DFT results

r2SCAN+U predicts that trivanadium pentoxide [Cmcm] has a ΔHf of -2.51 eV per atom. Measurements on V3O5 (P2/c) find a formation enthalpy of -462 kcal/mol (298 K).

r2SCAN+rVV10 gives Fe₂Mn₅Cd₂S₁₀ [C2] a ΔHf of -0.86 eV per atom.

DFT (r2SCAN) gives OsWB [Fddd] (no spin) a ΔHf of -0.09 eV per atom.

r2SCAN+rVV10 predicts that O1-cobalt dioxide has a ΔHf of -1.05 eV per atom.

r2SCAN+U predicts that TiCrNaO₄ [P2₁/m] has a ΔHf of -2.70 eV per atom.

DFT (r2SCAN) gives Li₃Si [Fm3̄m] a ΔHf of -0.22 eV per atom.

DFT (PBE) gives Ir₂CaB₂ [I4/mmm] a ΔHf of -0.56 eV per atom.

DFT (PBE) predicts that trirutile CrLi₂F₆ has a ΔHf of -2.73 eV per atom.

DFT (r2SCAN) predicts that Sn₂VTi₃ [P6̄m2] has a ΔHf of -0.31 eV per atom.

r2SCAN+D3 predicts that NaOH [Imm2] has a ΔHf of -1.45 eV per atom. In the lab, NaOH (Cmcm) shows a formation enthalpy of -427 kJ/mol (298 K).

DFT (r2SCAN) predicts that Pb2MnHfO6 [R3] has a ΔHf of -2.22 eV per atom.

DFT (r2SCAN) gives Pd₂KH₂ [P3̄m1] a ΔHf of -0.06 eV per atom.

r2SCAN+U predicts that Mn2FeReO8 [P2] has a ΔHf of -1.82 eV per atom.

DFT (r2SCAN) gives CaBaNH [P4/nmm] a ΔHf of -0.59 eV per atom.

DFT (r2SCAN) predicts that ZnSrSbH [P3m1] has a ΔHf of -0.75 eV per atom.

r2SCAN+U predicts that UAl₂O₆ [P3̄1m] has a ΔHf of -3.27 eV per atom.

DFT (r2SCAN) predicts that full-Heusler HfCo₂Si has a ΔHf of -0.57 eV per atom.

DFT (r2SCAN) gives Cm₃Pd₂Ga₅Al₄ [Amm2] a ΔHf of -0.57 eV per atom.

DFT (r2SCAN) predicts that NaCoS2 [I4/mcm] has a ΔHf of -0.65 eV per atom.

r2SCAN+U gives Mn5VO8 [Cm] a ΔHf of -2.07 eV per atom.

DFT (r2SCAN) gives U2IrGe2 [C2/m] a ΔHf of -0.60 eV per atom.

DFT (r2SCAN) predicts that Nb₂Hf₂Mg₃S₈ [Cm] has a ΔHf of -1.52 eV per atom.

r2SCAN+U predicts that Na2FeF6 [P42/mnm] has a ΔHf of -2.58 eV per atom.

r2SCAN+U predicts that FeNiCsF₆ [Imma] has a ΔHf of -2.69 eV per atom.

r2SCAN+rVV10 gives Th6O6Te5Cl2 [I4mm] a ΔHf of -2.97 eV per atom.

DFT (r2SCAN) gives Cd₄KP₃ [Cmcm] a ΔHf of -0.26 eV per atom.

DFT (r2SCAN) gives ordered Cs₀.₈₇₅Na₀.₁₂₅Si [Pa3̄] a ΔHf of -0.17 eV per atom.

r2SCAN+D4 predicts that chlorine nitrate [P2₁2₁2₁] has a ΔHf of -0.12 eV per atom.

r2SCAN+D4 predicts that CdThBr6 [P-31c] has a ΔHf of -1.60 eV per atom.

r2SCAN+rVV10 predicts that Na2S4O6·2H2O [C2] has a ΔHf of -1.32 eV per atom. In experiments on Na2S4O6(H2O)2 (phase not stated), the formation enthalpy is -550 kcal/mol (298 K).

r2SCAN+U gives GaMnF₅ [C2/c] a ΔHf of -2.92 eV per atom.

hybrid DFT (HSE06) predicts that Cu6TaNbS8 [P-4m2] has a ΔHf of -0.75 eV per atom.